Relaxed structures from a DFT study of P on As's site at the As core of the Lomer edge dislocation in GaAs (F-43m)

They can include metastable forms and reference structures, such as a clean host or a free molecule. Learned potentials proposed many of the starting structures, and made any amorphous part.

The defect in the dipole's cell (As279Ga280P), relaxed in r2SCAN:
560
Lattice="19.9079 -20.1493 -2.0116 19.9108 20.1493 1.9971 0 0 16.0337" pbc="T T T"
Ga 19.93 -18.001 -0.007
As 22.031 -16.566 -0.009
As 18.052 -16.507 -0.008
Ga 20.437 -12.251 -0.008
Ga 24.429 -12.284 -0.009
Ga 16.543 -12.148 -0.007
Ga 12.631 -11.982 -0.004
As 26.509 -10.884 -0.01
As 18.528 -10.757 -0.007
As 22.451 -10.813 -0.009
As 10.617 -10.675 -0.004
As 14.638 -10.681 -0.006
Ga 8.633 -6.676 -0.003
Ga 12.597 -6.674 -0.005
Ga 16.497 -6.564 -0.006
Ga 20.366 -6.477 -0.008
Ga 24.377 -6.469 -0.01
Ga 28.468 -6.378 -0.011
Ga 32.581 -6.378 -0.012
As 10.615 -5.361 -0.004
As 6.728 -5.224 -0.003
As 14.503 -5.224 -0.005
As 18.354 -5.038 -0.007
As 22.317 -5.028 -0.008
As 26.356 -4.974 -0.01
As 34.692 -4.973 -0.012
As 30.525 -4.854 -0.011
Ga 9.398 -1.237 -0.004
Ga 11.833 -1.238 -0.004
Ga 5.551 -0.822 -0.001
Ga 15.678 -0.822 -0.007
Ga 1.537 -0.74 0
Ga 19.694 -0.742 -0.008
Ga 23.732 -0.698 -0.009
Ga 37.318 -0.686 -0.005
Ga 27.828 -0.616 -0.009
Ga 33.235 -0.616 -0.011
As 19.55 -19.403 1.997
Ga 18.288 -15.095 1.994
Ga 22.253 -15.142 1.995
As 20.324 -13.673 1.996
As 24.342 -13.738 1.994
As 16.46 -13.535 1.988
Ga 18.528 -9.363 1.997
Ga 22.452 -9.367 1.995
Ga 26.499 -9.394 1.994
Ga 30.524 -9.402 1.993
Ga 10.617 -9.334 2
Ga 14.626 -9.334 1.997
As 8.608 -8.018 2.001
As 12.624 -8.017 1.999
As 16.577 -7.934 1.998
As 20.468 -7.902 1.996
As 24.462 -7.929 1.994
As 28.51 -7.876 1.993
Ga 10.615 -4.029 2
Ga 6.845 -3.863 2.001
Ga 14.386 -3.863 1.999
Ga 18.16 -3.625 1.997
Ga 22.131 -3.596 1.996
Ga 26.222 -3.518 1.994
Ga 34.827 -3.517 1.992
Ga 30.526 -3.359 1.993
As 8.791 -2.511 2
As 12.439 -2.513 2
As 5.12 -2.214 2.003
As 16.11 -2.214 1.997
As 20.049 -2.148 1.997
As 24.06 -2.118 1.995
As 36.989 -2.115 1.991
As 28.226 -2.022 1.994
As 32.826 -2.019 1.993
Ga 8.178 1.91 2.002
Ga 13.049 1.91 1.999
Ga 4.044 2.099 2.004
Ga 17.181 2.098 1.997
Ga 21.195 2.146 1.996
Ga 25.135 2.206 1.996
Ga 35.871 2.255 1.99
Ga 28.804 2.686 1.995
Ga 32.298 2.716 1.991
As 10.614 3.107 2
As 6.234 3.467 2.002
As 14.993 3.467 1.998
As 19.099 3.584 1.997
As 23.072 3.637 1.996
As 26.778 3.933 1.994
P 34.266 3.923 1.99
As 30.537 4.283 1.993
Ga 8.598 7.718 2.001
Ga 12.633 7.718 2
Ga 16.71 7.866 1.998
Ga 20.703 7.9 1.997
Ga 24.597 8.008 1.995
Ga 28.512 8.171 1.994
As 10.616 9.243 2
As 14.63 9.266 1.999
As 18.688 9.337 1.998
As 22.61 9.397 1.995
As 26.504 9.471 1.995
Ga 24.644 13.587 1.995
Ga 16.763 13.682 1.999
Ga 20.772 13.676 1.997
As 18.822 15.125 1.998
As 22.786 15.113 1.996
Ga 34.368 5.261 3.934
Ga 19.947 -18.002 4.001
As 22.041 -16.565 4
As 18.071 -16.512 3.999
Ga 20.437 -12.251 4
Ga 24.429 -12.284 3.999
Ga 16.536 -12.154 3.993
Ga 12.638 -11.99 3.997
As 26.509 -10.885 3.998
As 18.524 -10.762 3.998
As 22.45 -10.813 3.999
As 10.622 -10.682 4
As 14.638 -10.681 4.001
Ga 8.633 -6.676 4.005
Ga 12.598 -6.675 4.003
Ga 16.497 -6.565 4.002
Ga 20.366 -6.477 4
Ga 24.377 -6.469 3.998
Ga 28.468 -6.378 3.997
Ga 32.581 -6.377 3.997
As 10.615 -5.362 4.004
As 6.728 -5.224 4.005
As 14.503 -5.224 4.003
As 18.354 -5.038 4.001
As 22.317 -5.028 4
As 26.356 -4.975 3.998
As 34.692 -4.973 3.996
As 30.525 -4.854 3.997
Ga 9.398 -1.237 4.004
Ga 11.833 -1.238 4.004
Ga 5.551 -0.822 4.007
Ga 15.678 -0.822 4.002
Ga 1.537 -0.74 4.007
Ga 19.693 -0.742 4.001
Ga 23.731 -0.698 4
Ga 37.317 -0.686 3.988
Ga 27.827 -0.616 3.997
Ga 33.233 -0.615 3.996
As 7.747 0.529 4.006
As 13.482 0.529 4.003
As 3.674 0.695 4.008
As 17.555 0.695 4.001
As 21.588 0.745 4
As 25.628 0.817 4
As 35.421 0.832 3.986
As 29.297 1.347 3.994
As 31.785 1.359 3.989
Ga 10.615 4.633 4.004
Ga 6.399 4.91 4.006
Ga 14.831 4.91 4.003
Ga 18.885 5.008 4.001
Ga 22.852 5.053 4
Ga 26.681 5.305 3.998
Ga 30.528 5.581 3.998
As 8.579 6.213 4.005
As 12.651 6.213 4.004
As 16.795 6.412 4.002
As 20.814 6.477 4.001
As 24.666 6.631 3.999
As 28.517 6.837 3.998
As 32.548 6.821 3.988
Ga 14.642 10.756 4.003
Ga 18.687 10.783 4.002
Ga 22.611 10.791 4
Ga 26.515 10.817 3.999
As 16.677 12.221 4.003
As 24.564 12.217 3.999
As 12.629 12.274 4.004
As 20.67 12.251 4.001
Ga 22.981 16.526 4.001
Ga 19.01 16.557 4.002
As 21.092 18.003 4.001
As 19.552 -19.403 6.005
Ga 18.291 -15.097 6.003
Ga 22.256 -15.142 6.004
As 20.327 -13.673 6.004
As 24.344 -13.738 6.003
As 16.475 -13.521 6.005
Ga 18.526 -9.366 6.003
Ga 22.453 -9.368 6.003
Ga 26.499 -9.394 6.002
Ga 30.524 -9.402 6.001
Ga 10.618 -9.337 6.005
Ga 14.626 -9.336 6.006
As 8.609 -8.02 6.008
As 12.624 -8.018 6.007
As 16.577 -7.935 6.006
As 20.467 -7.903 6.003
As 24.462 -7.929 6.003
As 28.51 -7.875 6.002
Ga 10.615 -4.029 6.008
Ga 6.845 -3.863 6.009
Ga 14.386 -3.864 6.008
Ga 18.16 -3.626 6.005
Ga 22.13 -3.597 6.004
Ga 26.222 -3.518 6.002
Ga 34.828 -3.516 5.999
Ga 30.525 -3.359 6.001
As 8.791 -2.511 6.008
As 12.439 -2.513 6.009
As 5.12 -2.214 6.011
As 16.11 -2.214 6.006
As 20.048 -2.149 6.005
As 24.059 -2.118 6.004
As 36.987 -2.109 5.994
As 28.225 -2.021 6.002
As 32.825 -2.019 5.999
Ga 8.181 1.91 6.01
Ga 13.05 1.91 6.007
Ga 4.051 2.098 6.012
Ga 17.18 2.098 6.005
Ga 21.193 2.146 6.004
Ga 25.131 2.205 6.004
Ga 35.92 2.206 5.998
Ga 28.796 2.681 5.999
Ga 32.264 2.684 6.002
As 10.615 3.107 6.008
As 6.238 3.467 6.01
As 14.993 3.467 6.007
As 19.098 3.584 6.006
As 23.07 3.637 6.005
As 26.772 3.932 6.001
As 34.284 3.937 5.981
As 30.528 4.279 6.001
Ga 8.599 7.718 6.009
Ga 12.633 7.718 6.008
Ga 16.71 7.866 6.007
Ga 20.703 7.9 6.005
Ga 24.597 8.008 6.003
Ga 28.512 8.171 6.002
As 10.616 9.243 6.009
As 14.63 9.266 6.008
As 18.689 9.337 6.007
As 22.611 9.397 6.004
As 26.504 9.471 6.003
Ga 24.644 13.587 6.003
Ga 16.763 13.682 6.007
Ga 20.773 13.676 6.005
As 18.822 15.125 6.006
As 22.786 15.113 6.005
Ga 19.948 -18.003 8.009
As 22.042 -16.565 8.008
As 18.072 -16.511 8.009
Ga 20.438 -12.251 8.009
Ga 24.43 -12.284 8.007
Ga 16.543 -12.145 8.01
Ga 12.632 -11.981 8.012
As 26.51 -10.884 8.007
As 18.529 -10.757 8.01
As 22.451 -10.813 8.007
As 10.617 -10.676 8.013
As 14.638 -10.68 8.011
Ga 8.635 -6.678 8.014
Ga 12.597 -6.676 8.011
Ga 16.496 -6.566 8.011
Ga 20.365 -6.479 8.008
Ga 24.377 -6.469 8.007
Ga 28.468 -6.377 8.006
Ga 32.582 -6.377 8.005
As 10.615 -5.362 8.012
As 6.729 -5.226 8.013
As 14.503 -5.226 8.012
As 18.353 -5.039 8.009
As 22.316 -5.029 8.008
As 26.356 -4.974 8.006
As 34.692 -4.972 8.004
As 30.524 -4.853 8.005
Ga 9.398 -1.238 8.012
Ga 11.833 -1.238 8.013
Ga 5.552 -0.822 8.015
Ga 15.678 -0.822 8.01
Ga 1.539 -0.741 8.016
Ga 19.692 -0.743 8.009
Ga 23.728 -0.698 8.008
Ga 37.321 -0.695 8.002
Ga 27.82 -0.62 8.006
Ga 33.232 -0.619 8.004
As 7.749 0.529 8.014
As 13.481 0.529 8.011
As 3.676 0.695 8.016
As 17.554 0.695 8.009
As 21.586 0.745 8.009
As 25.623 0.817 8.008
As 35.427 0.82 8.002
As 29.283 1.345 8.005
As 31.771 1.346 8.004
Ga 10.616 4.633 8.013
Ga 6.401 4.91 8.014
Ga 14.831 4.91 8.011
Ga 18.885 5.008 8.01
Ga 22.851 5.053 8.009
Ga 26.68 5.305 8.006
Ga 34.373 5.304 7.995
Ga 30.526 5.578 8.006
As 8.58 6.213 8.013
As 12.651 6.213 8.012
As 16.795 6.412 8.011
As 20.814 6.477 8.01
As 24.666 6.63 8.007
As 28.516 6.837 8.006
As 32.537 6.835 8.004
Ga 14.642 10.756 8.012
Ga 18.687 10.784 8.011
Ga 22.611 10.791 8.008
Ga 26.515 10.816 8.007
As 16.677 12.222 8.011
As 24.564 12.217 8.007
As 12.63 12.274 8.012
As 20.67 12.252 8.009
Ga 22.98 16.526 8.009
Ga 19.008 16.56 8.008
As 21.091 18.004 8.008
As 19.553 -19.403 10.014
Ga 18.291 -15.097 10.014
Ga 22.256 -15.142 10.013
As 20.327 -13.673 10.013
As 24.345 -13.737 10.012
As 16.476 -13.521 10.016
Ga 18.526 -9.366 10.017
Ga 22.453 -9.367 10.012
Ga 26.499 -9.394 10.011
Ga 30.524 -9.401 10.01
Ga 10.618 -9.337 10.02
Ga 14.626 -9.336 10.016
As 8.609 -8.02 10.019
As 12.624 -8.018 10.016
As 16.577 -7.935 10.016
As 20.467 -7.903 10.014
As 24.462 -7.929 10.011
As 28.51 -7.875 10.01
Ga 10.615 -4.029 10.017
Ga 6.845 -3.864 10.017
Ga 14.386 -3.864 10.016
Ga 18.16 -3.626 10.013
Ga 22.129 -3.597 10.012
Ga 26.221 -3.519 10.011
Ga 34.829 -3.517 10.009
Ga 30.525 -3.36 10.01
As 8.791 -2.512 10.017
As 12.439 -2.513 10.017
As 5.121 -2.214 10.019
As 16.11 -2.214 10.014
As 20.048 -2.149 10.013
As 24.058 -2.118 10.012
As 36.99 -2.114 10.007
As 28.223 -2.022 10.011
As 32.826 -2.022 10.009
Ga 8.182 1.91 10.019
Ga 13.049 1.91 10.015
Ga 4.052 2.098 10.02
Ga 17.18 2.098 10.014
Ga 21.192 2.146 10.013
Ga 25.129 2.205 10.012
Ga 35.922 2.208 10.006
Ga 28.793 2.682 10.01
Ga 32.261 2.683 10.009
As 10.615 3.107 10.017
As 6.239 3.467 10.019
As 14.992 3.467 10.015
As 19.098 3.584 10.014
As 23.068 3.637 10.013
As 26.77 3.933 10.011
As 34.282 3.935 10.009
As 30.526 4.278 10.01
Ga 8.599 7.718 10.018
Ga 12.633 7.718 10.016
Ga 16.71 7.866 10.015
Ga 20.703 7.901 10.014
Ga 24.597 8.008 10.012
Ga 28.511 8.17 10.011
As 10.616 9.243 10.017
As 14.63 9.266 10.016
As 18.688 9.338 10.015
As 22.61 9.397 10.013
As 26.504 9.471 10.012
Ga 24.644 13.587 10.011
Ga 16.764 13.683 10.015
Ga 20.772 13.677 10.013
As 18.821 15.127 10.013
As 22.786 15.113 10.013
Ga 19.947 -18.002 12.017
As 22.041 -16.565 12.017
As 18.071 -16.512 12.019
Ga 20.437 -12.25 12.018
Ga 24.429 -12.284 12.016
Ga 16.537 -12.153 12.027
Ga 12.638 -11.99 12.027
As 26.509 -10.884 12.015
As 18.524 -10.762 12.022
As 22.45 -10.813 12.016
As 10.622 -10.681 12.025
As 14.638 -10.681 12.021
Ga 8.633 -6.676 12.022
Ga 12.598 -6.675 12.02
Ga 16.497 -6.565 12.019
Ga 20.366 -6.477 12.017
Ga 24.377 -6.468 12.016
Ga 28.468 -6.377 12.015
Ga 32.582 -6.377 12.014
As 10.615 -5.362 12.021
As 6.728 -5.224 12.022
As 14.503 -5.224 12.02
As 18.354 -5.038 12.018
As 22.317 -5.028 12.017
As 26.356 -4.974 12.015
As 34.692 -4.972 12.014
As 30.525 -4.853 12.014
Ga 9.398 -1.238 12.021
Ga 11.833 -1.238 12.021
Ga 5.552 -0.822 12.023
Ga 15.678 -0.822 12.018
Ga 1.539 -0.741 12.025
Ga 19.692 -0.743 12.018
Ga 23.728 -0.698 12.016
Ga 37.322 -0.696 12.013
Ga 27.82 -0.62 12.015
Ga 33.233 -0.62 12.013
As 7.749 0.529 12.023
As 13.481 0.529 12.019
As 3.676 0.695 12.024
As 17.554 0.695 12.018
As 21.586 0.745 12.017
As 25.623 0.817 12.017
As 35.428 0.82 12.01
As 29.283 1.345 12.015
As 31.77 1.345 12.012
Ga 10.616 4.633 12.021
Ga 6.401 4.91 12.023
Ga 14.831 4.91 12.02
Ga 18.885 5.008 12.018
Ga 22.851 5.053 12.017
Ga 26.681 5.305 12.016
Ga 34.373 5.305 12.021
Ga 30.526 5.577 12.014
As 8.58 6.213 12.022
As 12.651 6.213 12.021
As 16.795 6.412 12.019
As 20.814 6.477 12.018
As 24.666 6.63 12.016
As 28.517 6.837 12.015
As 32.537 6.835 12.014
Ga 14.642 10.757 12.02
Ga 18.687 10.784 12.019
Ga 22.611 10.792 12.017
Ga 26.515 10.817 12.016
As 16.677 12.223 12.02
As 24.564 12.218 12.016
As 12.63 12.275 12.021
As 20.669 12.253 12.018
Ga 22.981 16.526 12.017
Ga 19.01 16.557 12.019
As 21.092 18.003 12.018
As 19.551 -19.402 14.022
Ga 18.288 -15.094 14.024
Ga 22.253 -15.143 14.022
As 20.325 -13.673 14.021
As 24.342 -13.738 14.02
As 16.46 -13.535 14.032
Ga 18.528 -9.363 14.023
Ga 22.453 -9.367 14.02
Ga 26.499 -9.394 14.019
Ga 30.524 -9.402 14.018
Ga 10.617 -9.333 14.025
Ga 14.626 -9.334 14.025
As 8.607 -8.018 14.026
As 12.624 -8.016 14.024
As 16.577 -7.934 14.024
As 20.468 -7.901 14.021
As 24.462 -7.929 14.02
As 28.51 -7.875 14.019
Ga 10.615 -4.029 14.025
Ga 6.845 -3.863 14.026
Ga 14.386 -3.863 14.024
Ga 18.16 -3.625 14.022
Ga 22.13 -3.596 14.021
Ga 26.222 -3.518 14.02
Ga 34.828 -3.515 14.019
Ga 30.524 -3.359 14.019
As 8.791 -2.511 14.025
As 12.439 -2.513 14.026
As 5.12 -2.214 14.028
As 16.11 -2.214 14.023
As 20.049 -2.148 14.022
As 24.059 -2.118 14.021
As 36.987 -2.108 14.022
As 28.225 -2.021 14.02
As 32.826 -2.019 14.019
Ga 8.181 1.91 14.027
Ga 13.049 1.91 14.024
Ga 4.051 2.098 14.029
Ga 17.18 2.098 14.022
Ga 21.193 2.146 14.021
Ga 25.131 2.205 14.021
Ga 35.922 2.205 14.015
Ga 28.797 2.682 14.021
Ga 32.263 2.683 14.014
As 10.615 3.107 14.025
As 6.238 3.467 14.027
As 14.993 3.467 14.024
As 19.098 3.584 14.022
As 23.07 3.637 14.022
As 26.773 3.932 14.02
As 34.284 3.934 14.034
As 30.529 4.279 14.019
Ga 8.599 7.718 14.026
Ga 12.633 7.718 14.025
Ga 16.71 7.866 14.024
Ga 20.703 7.9 14.022
Ga 24.597 8.008 14.02
Ga 28.512 8.171 14.019
As 10.616 9.243 14.026
As 14.63 9.266 14.024
As 18.688 9.338 14.023
As 22.61 9.397 14.02
As 26.504 9.471 14.02
Ga 24.644 13.587 14.02
Ga 16.763 13.684 14.025
Ga 20.772 13.678 14.023
As 18.821 15.128 14.025
As 22.786 15.113 14.022
As 7.748 0.529 16.031
As 13.482 0.529 16.028
As 3.674 0.695 16.033
As 17.555 0.695 16.026
As 21.589 0.745 16.025
As 25.629 0.817 16.025
As 35.422 0.832 16.028
As 29.297 1.349 16.028
As 31.787 1.358 16.027
Ga 10.615 4.633 16.03
Ga 6.399 4.91 16.032
Ga 14.831 4.91 16.028
Ga 18.885 5.008 16.027
Ga 22.852 5.053 16.026
Ga 26.681 5.306 16.024
Ga 30.526 5.581 16.023
As 8.579 6.213 16.03
As 12.651 6.213 16.029
As 16.795 6.412 16.028
As 20.814 6.477 16.026
As 24.666 6.631 16.024
As 28.516 6.838 16.023
As 32.546 6.822 16.031
Ga 14.642 10.756 16.029
Ga 18.687 10.784 16.028
Ga 22.611 10.791 16.025
Ga 26.515 10.817 16.024
As 16.677 12.222 16.028
As 24.564 12.218 16.024
As 12.629 12.275 16.029
As 20.67 12.252 16.026
Ga 22.98 16.526 16.026
Ga 19.008 16.56 16.03
As 21.092 18.004 16.027
Ga 34.366 5.263 16.078
